Calculated properties

Task: estimate the PBE0-D3(BJ) on r²SCAN+rVV10 geometries result for the reaction Si-Si + H2O → Si-OH + H-Si of one molecule with one Si-Si bond in Si-rich a-SiN:H with 13 at.% H (Si52N56H16 model) (at one 2.37 Å bond picked for a low product, with the attacked Si bonded to 3 N and 1 Si, and the leaving Si to 3 N and 1 Si at angles of 98°, 98° and 117° to the bond) (remark: barely checked against measurements; the glass is a bond-switching model; probably about 0.2 eV too low, to judge by coupled cluster on molecules).
Answer: transition-state energy (relative to the free gas and the empty glass) 2.36 eV and activation barrier (from the molecule's lowest state beside the bond) 1.95 eV

Q: What does r²SCAN give for interstitial Cu in α-Al2O3 (space group R-3c) (in its lowest form at each charge) (remark: not checked against measurements)?
A: The transition level above valence band (+2/+1) is 2.09 eV, the pressure coefficient of the transition level's height above the valence band (+2/+1) is -8 meV/GPa and the pressure coefficient of the transition level's depth below the conduction band (+2/+1) is 57 meV/GPa.

Task: estimate the ωB97M-V//ωB97X-D3(BJ) result for Br atom loss from gaseous CHFBr to form CHF (remark: not checked against measurements).
Answer: bond dissociation energy at 0 K 2.65 eV

Q: What does optB88-vdW on rev-vdW-DF2 geometries give for an ordered monolayer of the carboxylic acid C7H6O2 (R-COOH → RCOO* + H*, R = phenyl, H* on a surface anion) on pristine (101) face of TiO2 in the anatase structure (remark: not checked against measurements; a small difference, which magnifies errors; at one density or more, protons moved, so the layer isn't quite the equation's product)?
A: The reaction energy per added molecule (on going from 3.45 to 5.17 per nm², negative if favourable) is -1.2 eV.

Task: estimate the RPBE + a wind-force scattering model result for the Mn solute–vacancy exchange jump into a neighboring Ru site of Ru (space group P63/mmc) (jump vector (0.33, 0.67, 0.5) in fractional coordinates, jump length 2.64 Å) (remark: the same calculation in r2SCAN missed its lab check; its sign is often wrong in transition metals).
Answer: electron-wind coefficient K, the wind's effective charge times the resistivity (negative if pushed along the electron flow) (current along the jump) 48 μΩ cm

Task: estimate the HSE06 result for wurtzite GaN with Mg on 8.33% of the cation sites and Ta on 4.17% of the cation sites (stress-free, one quasi-random Ga42Mg4Ta2N48 cell, single domain) (remark: not checked against measurements).
Answer: piezoelectric constant e33 0.90 C/m², piezoelectric constant e31 -0.40 C/m², piezoelectric constant e15 -0.27 C/m² and piezoelectric constant e31,f of a clamped film -0.66 C/m²

Q: What does rev-vdW-DF2 give for Pt6Si5 (space group P21/m)?
A: The formation energy is -0.65 eV/atom.

Q: What does HSE06-D3(BJ)//r²SCAN+rVV10 with a ωB97M-V cluster correction give for the etch step (*O)2SiF2 + H2O(g) + H2O(g) → (*O)SiF2(OH) + *OH + H2O(g) (H2O breaking the Si-O back bond, with a second H2O as the proton's relay; once the site has reacted with 1 HF) on hydroxylated α-cristobalite SiO2(101) (4.9 OH/nm², single silanols) (A_cell = 1.63 nm²) (remark: not checked against measurements)?
A: The co-adsorption energy of both molecules before reaction (negative if bound) is -1.36 eV, the reaction energy (from the separated reactants to the separated products) is -0.19 eV, the reaction energy (from the separated reactants to the adsorbed products, before desorption) is -0.75 eV and the desorption energy of the gaseous product is 0.56 eV.

Q: What does r²SCAN-D4//ωB97X-D3(BJ) give for gaseous SeMe (name: methylselenium) (remark: not checked against measurements)?
A: The vertical ionization energy is 8.83 eV, the adiabatic ionization energy is 8.81 eV, the vertical electron affinity is 1.63 eV, the adiabatic electron affinity is 1.66 eV and the anion vertical detachment energy is 1.70 eV.

Q: What does r²SCAN+rVV10 on rescaled rev-vdW-DF2 geometries give for the Si-terminated NiSi2(111) surface with one Si atom at 3.0 Å depth replaced by Mo (Mo shifts off the site during geometry optimization) (remark: the same calculation in rev-vdW-DF2 missed its lab check on pure metals)?
A: The substitution energy (Mo taken from solid Mo, Si returned to solid Si) is 1.20 eV and the segregation energy (from the like site 4.6 Å deep, negative if this site is favored) is 0.10 eV.

Q: What does r²SCAN+rVV10 give for a freestanding (011)-oriented monoclinic Hf0.5Zr0.5O2 (P21/c) thin film with a thickness of 3 cation layers (alternating Hf/Zr atomic layers, clean surfaces) (remark: not checked against measurements; the k-mesh can miss a band edge)?
A: The ionisation energy (face with the higher vacuum level) is 7.24 eV, the ionisation energy (face with the lower vacuum level) is 6.49 eV, the electron affinity (face with the higher vacuum level) is 3.41 eV, the electron affinity (face with the lower vacuum level) is 2.66 eV and the theoretical band gap (counting any surface states) is 3.83 eV.

Q: What does DD-PBE0 on HSE06 geometries give for the aluminum–indium complex (Al_Si–In_Si) in c-Si (charge -1, spin 1/2, about C3v symmetry, nucleus: Al with 3 Si at 2.39 to 2.40 Å and 1 In at 2.71 Å, part of the defect and with the most spin) (remark: the isotropic part lacks core polarization)?
A: The isotropic ²⁷Al hyperfine coupling a is 37.4 MHz and the axial ²⁷Al hyperfine coupling b (A∥ = a + 2b) is 29.8 MHz.

Task: estimate the r²SCAN result for a silicon self-interstitial in W5Si3 (space group I4/mcm) (remark: not checked against measurements).
Answer: migration volume (along c) -0.6 Å³, Vineyard attempt frequency (along c) 5.1 THz and magnitude of the saddle's imaginary frequency (along c) 0.8 THz

Q: What does r²SCAN+rVV10//rev-vdW-DF2 give for Nb(N(CH3)2)2 adsorbed on Si-terminated NbSi2(10-12) (remark: the same calculation in rev-vdW-DF2 missed its lab check)?
A: The formation energy (against Nb(s), CH4(g), NH3(g) and H2(g)) is 1.64 eV.

Q: What does DD-PBE0 give for an O vacancy with two H inside, in non-crystalline In2O3 (mean of the values at the individual sites) (remark: a learned potential made the glass; not checked against measurements)?
A: The reaction energy per H of filling the vacancy from H2 gas (negative if favourable) (charge 0 when empty and 0 when filled, Fermi level at the conduction band minimum) is 0.48 eV and the reaction energy per H of filling the vacancy from H2 gas (negative if favourable) (charge +2 when empty and 0 when filled, Fermi level at the conduction band minimum) is 0.73 eV.

Task: estimate the r²SCAN + spin-orbit coupling result for SrCu2Sb2 (space group P4/nmm) (DFT-r2SCAN optimised crystal structure).
Answer: product ρλ of resistivity and mean free path (constant mean free path, along a) 14.9 ×10⁻¹⁶ Ω m², product ρλ of resistivity and mean free path (constant mean free path, along c) 67.0 ×10⁻¹⁶ Ω m² and product ρλ of resistivity and mean free path (constant mean free path, from the conductivity's mean over directions) 20.2 ×10⁻¹⁶ Ω m²

Q: What does ωB97M-V//r²SCAN+rVV10 give for N2H4/Cl/Si0.5Ge0.5(100)-(2×1) with 1 ML Cl, i.e. one Cl per surface dimer atom (associative (non-dissociative) adsorption at 0.82 nm⁻²) (remark: not checked against measurements; one random arrangement of the alloy)?
A: The adsorption energy (negative if bound) is -0.68 eV.

Q: What does B2GP-PLYP-D3(BJ)//ωB97X-D3(BJ) give for the gas-phase dissociative electron attachment e⁻ + RuMeCl3 → RuMeCl2 + Cl⁻ (remark: not checked against measurements; a ground state's spin is unsure)?
A: The thermochemical threshold energy at 0 K is -0.79 eV.

Task: estimate the ωB97M-V/SMD//B3LYP-D4 result for the first transition state in the aqueous cleavage of the Si-N bond of Si(NHSiH3)(NH2)2-NHSiH3 (a cluster model of silicon nitride) by water (3 further explicit waters, in pure water, associative path; at this point: Si-O forms).
Answer: Si-N Wiberg bond order (bond to the leaving group) 0.74, intrinsic atomic orbital charge on the central Si 1.74 e, intrinsic atomic orbital charge on the leaving N -1.19 e and Si-O Wiberg bond order (forming bond) 0.14

Q: What does ωB97X-D3(BJ) give for gaseous In(dmp) (name: (3-dimethylaminopropyl)indium)?
A: The Hirshfeld charge on the In atom is 0.11 e and the Hirshfeld charge on the 3-dimethylaminopropyl ligand is -0.11 e.

Q: What does RPBE give for interstitial O at a Σ11 (113)[1-10] symmetric tilt grain boundary in C1-structured CoSi2 (Γ = 1/0.94 atoms/nm²) (remark: not checked against measurements; the fracture surfaces are metastable)?
A: The Rice-Wang change in the work of separation per solute atom (negative if embrittling) (solute left where the cleavage finds it) is 0.49 eV.

Q: What does RPBE give for P substituting for Cu at the coincidence interface of Al-terminated θ-CuAl2(001) with TiN(001) (A = 0.72 nm² per solute, coincidence lattice of 1:4 surface meshes, azimuthal rotation 0°, TiN strained by 0.3% and 0.3%) (remark: not checked against measurements; an idealized interface, with no sites tried inside the TiN; the solute relaxes over 1 Å off that site)?
A: The segregation energy from a substitutional site in bulk CuAl2 (negative if bound) (most stable site) is -0.07 eV.

Q: What does ωB97X-D3(BJ) give for the formation of PtH(CH3O)Cl2(CO)2 from PtCl2(CO)2 and CH3OH by gas-phase oxidative addition?
A: The Hirshfeld charge on the Pt in the first reactant is 0.33 e, the O-H distance (reacting bond in the second reactant) is 0.96 Å, the O-H Mayer bond order (reacting bond in the second reactant) is 0.98 and the Hirshfeld charge on the O in the second reactant is -0.26 e.

Q: What does rev-vdW-DF2//r²SCAN+rVV10 give for the reaction O-H* + SnMe4 → O-SnMe3* + CH4 (first ligand exchange) on OH-covered wurtzite ZnO(0001) with 5.6 bridging OH groups per nm² (in-plane supercell area 1.08 nm²) (remark: not checked against measurements; the polar slab has an unscreened field)?
A: The adsorption energy before reaction (negative if bound) is -0.38 eV, the reaction energy (from the separated reactants to the separated products) is -0.78 eV, the reaction energy (from the separated reactants to the separated products, at the best site found) is -0.91 eV, the reaction energy (from the separated reactants to the adsorbed products, before desorption) is -0.95 eV and the desorption energy of the gaseous product is 0.16 eV.